Simulation summary

| compound | system | method | remark | result |
|---|---|---|---|---|
| Si(111) surface with each topmost Si atom bonded to one H atom | etch step I2(g) → I (on a further Si) + I (on a further Si), with the surface's Si-Si parted, and Si-H formed (the first reaction of I2 near the Si-Si back bond of (*Si)3SiI), 1.15 nm² cell | r²SCAN+rVV10 | this method missed its lab check on barriers; another bond may react more easily | intrinsic activation barrier (referenced to the adsorbed reactants) 1.03 eV; saddle-point energy relative to the separated-reactant asymptote 0.68 eV; reverse activation barrier 0.34 eV; overall activation barrier ΔE‡ (largest uphill difference between any state and a subsequent one) 1.03 eV |
| clean GaAs(111)A-2×2 | reaction AsH3(g) → AsH2* + H* (dissociative adsorption; AsH2 goes to the Ga atom and H to the As atom) at two bonded surface atoms (bare Ga and bare As), 1.66 nm² cell | r²SCAN+rVV10 | this method missed its lab check on barriers | transition-state energy relative to the adsorbed state 1.05 eV; ΔE_TS with reactants at infinite separation as reference 0.63 eV; barrier for the reverse reaction 1.14 eV; E_a,overall (largest energy increase from any state to a later one) 1.05 eV |
| bare InP film surface, (110) orientation | reaction Ti(NMe2)4 → Ti(NMe2)3* + NMe2* (dissociative adsorption), 1.47 nm² cell | ωB97M-V//r²SCAN+rVV10 | r2SCAN+rVV10 missed its lab check on barriers; a higher saddle may lie on the way; the saddle covers only a later part of the step; the saddle may be that of another motion | transition-state energy relative to the adsorbed state 0.58 eV; ΔE_TS with reactants at infinite separation as reference -1.12 eV; E_a,overall (largest energy increase from any state to a later one) 0.58 eV |
| AlN(0001), with three F for every four top Al atoms | ligand transfer F* + Hacac → acac* + HF, which hands acac to a top Al atom (originally bonded to 3 N and 3 F), 1.33 nm² cell | RPBE//r²SCAN+rVV10 | r2SCAN+rVV10 missed its lab check on barriers; a bond has opened before the start, over an unknown barrier; the barrier may be largely the molecule's release from another site; the polar slab has an unscreened field | ΔE‡ relative to the adsorbed state 0.56 eV; saddle-point energy relative to the separated reactants -1.34 eV; reverse activation energy from the adsorbed products 0.50 eV |
| adsorbate-free GaSb(110) | reaction Al(CH3)3(g) → Al(CH3)2* + CH3* (dissociative adsorption; Al(CH3)2 goes to the Sb atom and CH3 to the Ga atom) at two bonded surface atoms (bare Ga and bare Sb), 1.58 nm² cell | HSE06-D3(BJ)//r²SCAN+rVV10 | r2SCAN+rVV10 missed its lab check on barriers | transition-state energy relative to the adsorbed state 0.14 eV; ΔE_TS with reactants at infinite separation as reference -0.89 eV; barrier for the reverse reaction 0.47 eV; E_a,overall (largest energy increase from any state to a later one) 0.14 eV |
| otherwise clean InN(101̄0) surface | reaction In(CH3)2* + H* → InCH3* + CH4(g) (elimination from an adsorbed fragment; the group's CH3 leaves with the other site's H) at two bonded surface atoms (In-H and N-In(CH3)2), 1.61 nm² cell | rev-vdW-DF2//r²SCAN+rVV10 | not checked against measurements; a lower path may exist; the surface rearranged as it relaxed | E_a from the start of the path 1.40 eV; reverse activation energy from the adsorbed products 1.74 eV |
| β-Si₃N₄(0001) surface with 6.0 NH₂ and 6.0 NH groups per nm² | etch step (*N)HfF3 + HCl(g) → *NH + HfClF3(g) (HCl breaking the last Hf-N back bond; once the site has reacted with 2 HF; Hf in place of the reacting Si atom; the site also has a dative bond to *NH2), 1.50 nm² cell | rev-vdW-DF2//r²SCAN+rVV10 | r2SCAN+rVV10 missed its lab check on barriers; a higher saddle may lie on the way | ΔE‡ relative to the adsorbed state 1.67 eV; saddle-point energy relative to the separated reactants 0.68 eV; reverse activation energy from the adsorbed products 2.06 eV; largest cumulative energy rise from any state to a later one on the reaction and desorption pathway 1.84 eV |
| SnF₄ (001) surface | ligand transfer F* + Ga(CH3)3 → CH3* + GaF(CH3)2, which hands CH3 to a top Sn atom (originally bonded to 6 F), 1.65 nm² cell | r²SCAN+rVV10 | this method missed its lab check on barriers; its electronic state is in doubt | ΔE‡ relative to the adsorbed state 0.41 eV |
| hydroxylated α-Al₂O₃(0001) slab carrying 15.3 bridging OH groups per square nanometre | reaction O-Si(OEt)3* + H2O → O-Si(OH)(OEt)2* + EtOH (co-reactant's ligand exchange; following O-H* + Si(OEt)4 → O-Si(OEt)3* + EtOH; the grafted Si is bonded to one O of the surface), 1.37 nm² cell | rev-vdW-DF2//r²SCAN+rVV10 | r2SCAN+rVV10 missed its lab check on barriers | transition-state energy above the adsorbed reactants 1.54 eV; saddle-point energy relative to the reactant asymptote 0.95 eV; reverse activation energy relative to the adsorbed products 1.43 eV |
| Si(001)-(2×1)-Cl surface, one P atom located just below the surface reaction site | reaction SiCl2(g) + Cl* → SiCl3* (insertion in a surface bond) at a surface Si atom, 2.36 nm² cell | rev-vdW-DF2//r²SCAN+rVV10 | not checked against measurements | E_a,fwd, largest local-minimum-to-saddle rise 0.25 eV; ΔE_TS with reactants at infinite separation as reference -0.01 eV; reverse activation energy, taken as the largest rise from a minimum to a saddle point 1.17 eV |
| Si₀.₅Ge₀.₅(100)-(2×1) with one Cl per dimer atom | etch step (*Si)GeCl3 + Cl(g) → *Si• + GeCl4(g) (Cl• breaking the last Ge-Si back bond, from the Ge side; once the site has reacted with 2 Cl2), at a site where one Ge atom starts bonded to Cl at 2.17, Cl at 2.17, Cl at 2.17, Si at 2.52 Å, 1.22 nm² cell | r²SCAN+rVV10 | this method missed its lab check on barriers; includes the strain of a crowded layer; one random arrangement of the alloy; semilocal DFT tends to lower or remove radicals' barriers | ΔE‡ relative to the adsorbed state 0.39 eV; largest cumulative energy rise from any state to a later one on the reaction and desorption pathway 0.39 eV |
| otherwise bare Ge(001)-(2×1) | reaction SbH2* → SbH* + H* (decomposition of an adsorbed fragment; the group's H moves to a surface Ge atom that is bonded to its site, and its Sb atom bonds to a surface Ge atom that is bonded to its site) at neighbouring atoms of two dimers in one row (Ge-SbH2 and Ge-H), 2.56 nm² cell | r²SCAN+rVV10 | this method missed its lab check on barriers; a state with two lone dangling bonds may have a lower, spin-polarized form | activation barrier 0.15 eV; barrier for the reverse reaction 0.50 eV |
| ZnF₂(110) slab with one more ZnF₂ unit | ligand transfer F* + HCl → Cl* + HF, which hands Cl to the added Zn atom (originally bonded to 5 F), 1.65 nm² cell | HSE06-D3(BJ)//r²SCAN+rVV10 | r2SCAN+rVV10 missed its lab check on barriers | ΔE‡ relative to the adsorbed state 0.02 eV; saddle-point energy relative to the separated reactants -0.59 eV; reverse activation energy from the adsorbed products 0.39 eV |
| unpassivated GaP(110) surface | etch step COF2(g) → COF (on 1 P) + F (on 1 Ga) (COF2 breaking its C-F bond), 1.25 nm² cell | ωB97M-V//r²SCAN+rVV10 | not checked against measurements; the path starts from an adduct; the saddle covers only a later part of the step | ΔE‡ relative to the adsorbed state 0.11 eV; saddle-point energy relative to the separated reactants -0.53 eV; E_a,overall (largest rise from any state to a later one) 0.11 eV |
| fluorinated β-Ga₂O₃(010), θ(F) = 11.6 nm⁻² | ligand transfer F* + B(CH3)3 → CH3* + BF(CH3)2, which hands CH3 to a top Ga atom (originally bonded to 3 F and 2 O), 1.37 nm² cell | HSE06-D3(BJ)//r²SCAN+rVV10 | r2SCAN+rVV10 missed its lab check on barriers; the surface is metastable, as it has a lower form | ΔE‡ relative to the adsorbed state 0.30 eV; saddle-point energy relative to the separated reactants -0.19 eV; reverse activation energy from the adsorbed products 1.47 eV; largest cumulative energy rise from any state to a later one on the reaction and desorption pathway 0.99 eV |
| CH₂-bridged OSG (SiCOH) with CH₂ at 25% of the bridging sites (modeled as Si₃₂C₁₆O₄₈H₃₂) | reaction Si-O + CH3OH → Si-OCH3 + H-O of one molecule with one Si-O bond, at the bond with the lowest transition state found | r²SCAN+rVV10 | barely checked against measurements; the glass is a bond-switching model; probably about 0.2 eV too low, to judge by coupled cluster on molecules | energy barrier relative to the most stable pre-reaction complex at the bond 1.37 eV |